compound	space group	system	functional	remark	result
Mn₃Sn(0001)	P6₃/mmc	d_slab = 6.4 Å	r2SCAN	doubtful	electron work function 4.3 eV
SrCaTi₂O₆	I4̄2m	-	r2SCAN	-	unit-cell parameter a 5.432 Å; c 7.829 Å
perovskite BaZrS3	Pnma	(100) surface, 10.6 Å film	HSE06@PBE	-	IP 6.4 eV
BiSb3S3Te3	P1	neutral Li interstitial, 30-atom cell, from the pure elements	r2SCAN+D4	doubtful: it includes the strain energy of another functional's geometry	defect formation energy -0.7 eV